orthorhombic Si6CGe5 [Pmm2, No. 25]; DFT (PBE); unit-cell parameter a 3.818 Å; cell length b 11.54 Å; lattice parameter c 5.372 Å
C16 Zr2Ni [I4/mcm, No. 140]; DFT (PBE); unit-cell parameter a 6.499 Å; lattice parameter c 5.243 Å; vs measured: a = 6.425, c = 5.299 Å (tetragonal, X-ray diffraction)
layered perovskite Sr2TiO4, vanadium substitutional on Ti, 1 of 5 replaced; DFT (PBEsol); unit-cell parameter a 3.874 Å; lattice parameter c 12.46 Å; mean distance between the dopant and its 6 nearest neighbours 1.917 Å; change in cell volume per atom -0.573 %
Li2ZnGe [F-43m], Cu substituting for Zn, 1 in 8; DFT (PBEsol); unit-cell parameter a 6.069 Å; mean distance between the dopant and its 8 nearest neighbours 2.570 Å; change in cell volume per atom -1.328 %
monoclinic ordered Ni2Ge0.25Si0.75 [Pm, No. 6], Au substitutional on Ni (site 7 of 8), with 12.5% gold; DFT (PBE); unit-cell parameter a 5.195 Å; cell length b 3.794 Å; lattice parameter c 7.365 Å; mean distance between the dopant and its 13 nearest neighbours 2.722 Å; change in cell volume per atom 6.834 %
MgSiO3 [C2/m], Sb substituting for Mg, 16.7% Sb; DFT (PBEsol); unit-cell parameter a 12.44 Å; cell length b 2.831 Å; lattice parameter c 6.053 Å; mean distance between the dopant and its 6 nearest neighbours 2.345 Å; change in cell volume per atom 10.37 %
orthorhombic ordered Ge0.25Si0.75O2 [Cmmm, No. 65]; DFT (PBEsol); unit-cell parameter a 5.991 Å; cell length b 6.038 Å; lattice parameter c 5.468 Å
orthorhombic NaCd [Pmmn, No. 59]; DFT (PBEsol); unit-cell parameter a 3.138 Å; cell length b 5.156 Å; lattice parameter c 5.955 Å; D_calc 4.668 g/cm^3; average nearest-neighbor distance ⟨d_NN⟩ 3.137 Å; shortest nearest-neighbor distance 3.137 Å
rhombohedral ordered In0.8Al0.2P0.6As0.4 [R3m, No. 160]; DFT (PBE); unit-cell parameter a 4.211 Å; lattice parameter c 51.57 Å; D_calc 4.585 g/cm^3; average nearest-neighbor distance ⟨d_NN⟩ 2.538 Å; shortest nearest-neighbor distance 2.375 Å
WMoS2Se2 [P3m1], P substituting for Se (next to 3 W), 1 in 8; PBE+D3(BJ); unit-cell parameter a 3.219 Å; lattice parameter c 12.23 Å; mean distance between the dopant and its 3 nearest neighbours 2.427 Å; change in cell volume per atom -1.428 %
rhombohedral Sc2Te3 [R-3m, No. 166]; PBE+D3(BJ); unit-cell parameter a 4.063 Å; lattice parameter c 29.84 Å; D_calc 5.519 g/cm^3; average nearest-neighbor distance ⟨d_NN⟩ 2.859 Å; average interlayer spacing 9.947 Å; vs measured: Sc2Te3 (phase not stated): density 5.29 g/cm³
tetragonal ordered Sn0.5Si0.5C [P-4m2, No. 115]; r2SCAN meta-GGA; unit-cell parameter a 3.306 Å; lattice parameter c 4.737 Å
orthorhombic HfVO4 [Pmn2_1, No. 31], W substitutional on vanadium, 1 of 4 replaced; r2SCAN meta-GGA; unit-cell parameter a 3.113 Å; cell length b 9.418 Å; lattice parameter c 4.703 Å; mean distance between the dopant and its 6 nearest neighbours 1.936 Å; change in cell volume per atom 3.056 %
trigonal GaAlNAs [P3m1, No. 156]; DFT (PBEsol); unit-cell parameter a 3.565 Å; lattice parameter c 5.990 Å
triclinic W2MoS6 [P1, No. 1], Ta substitutional on Mo, 1 of 4 replaced; PBE+D3(BJ); unit-cell parameter a 3.174 Å; cell length b 6.225 Å; lattice parameter c 8.404 Å; mean distance between the dopant and its 6 nearest neighbours 2.439 Å; change in cell volume per atom -0.148 %
monoclinic ordered Mg0.25Cd0.5Zn0.25O [Pm, No. 6]; r2SCAN meta-GGA; unit-cell parameter a 5.224 Å; cell length b 3.418 Å; lattice parameter c 6.181 Å
cubic ordered Hf0.75Ti0.25N [Pm-3m, No. 221]; DFT (PBE); unit-cell parameter a 4.486 Å
trigonal TaSi4C5 [P3m1, No. 156]; r2SCAN meta-GGA; unit-cell parameter a 3.125 Å; lattice parameter c 13.13 Å
alpha-LiAlO2 [R-3m, No. 166], Cd substitutional on Al, biaxially strained by +1% in the (0001) plane ({111} in cubic notation), 25% replaced by cadmium; DFT (PBEsol); unit-cell parameter a 2.831 Å; lattice parameter c 14.60 Å; mean distance between the dopant and its 6 nearest neighbours 2.112 Å; change in cell volume per atom 3.171 %
monoclinic ordered Hf0.5Ti0.5O2 [Pc, No. 7]; DFT (PBEsol); unit-cell parameter a 4.933 Å; cell length b 4.946 Å; lattice parameter c 5.313 Å
tetragonal LaB4C2 [P4/mmm, No. 123]; DFT-LDA; unit-cell parameter a 4.145 Å; lattice parameter c 3.712 Å
trigonal LiAgCl2 [P3m1, No. 156]; DFT (PBE); unit-cell parameter a 4.076 Å; lattice parameter c 6.750 Å
wurtzite MgO [P63mc], Fe substituting for Mg, 1 in 18; DFT (PBEsol); unit-cell parameter a 3.300 Å; lattice parameter c 5.030 Å; mean distance between the dopant and its 4 nearest neighbours 1.997 Å; change in cell volume per atom 0.233 %
hexagonal TiCrB4 [P6/mmm, No. 191], C substitutional on B, with 25% carbon; r2SCAN meta-GGA; unit-cell parameter a 2.929 Å; lattice parameter c 6.595 Å; mean distance between the dopant and its 3 nearest neighbours 1.692 Å; change in cell volume per atom -0.414 %
NaSbSeTe [Pmn21]; PBE+D3(BJ); unit-cell parameter a 4.243 Å; cell length b 12.44 Å; lattice parameter c 4.249 Å
Ga4TeSe3 [P3m1], As substituting for Se (site 1 of 3), under +2.4% of biaxial strain in the (0001) plane, 1 in 12; PBE+D3(BJ); unit-cell parameter a 3.949 Å; lattice parameter c 15.46 Å; mean distance between the dopant and its 3 nearest neighbours 2.457 Å; change in cell volume per atom -1.109 %
SnPb3O4 [I4mm], Cu substituting for Sn, 1 in 4; rVV10; unit-cell parameter a 5.688 Å; lattice parameter c 9.934 Å; mean distance between the dopant and its 4 nearest neighbours 1.973 Å; change in cell volume per atom -0.837 %
SnCSi6 [R3m], Sb substituting for C, 1 in 4; DFT (PBE); unit-cell parameter a 7.687 Å; lattice parameter c 9.401 Å; mean distance between the dopant and its 4 nearest neighbours 2.729 Å; change in cell volume per atom 5.146 %
hexagonal Ti4AlGeC2 [P-6m2, No. 187], Hg substitutional on Al, ε_biaxial = -1.2%, strain plane (0001) in the ordered-cell basis, doping level 1/4; DFT (PBE); unit-cell parameter a 3.041 Å; lattice parameter c 13.55 Å; mean distance between the dopant and its 12 nearest neighbours 2.986 Å; change in cell volume per atom 0.658 %
monoclinic ordered In0.625Al0.375P0.875As0.125 [Cm, No. 8], Pb substitutional on In (site 1 of 4), with 20% lead; DFT (PBEsol); unit-cell parameter a 8.216 Å; cell length b 8.179 Å; lattice parameter c 12.25 Å; mean distance between the dopant and its 4 nearest neighbours 2.710 Å; change in cell volume per atom 2.330 %
tetragonal ordered Hf0.25Zr0.75O2 [I-42m, No. 121]; r2SCAN meta-GGA; unit-cell parameter a 5.081 Å; lattice parameter c 10.43 Å
orthorhombic ordered Ge0.875Si0.125 [Amm2, No. 38]; DFT (PBEsol); unit-cell parameter a 4.005 Å; cell length b 7.989 Å; lattice parameter c 11.28 Å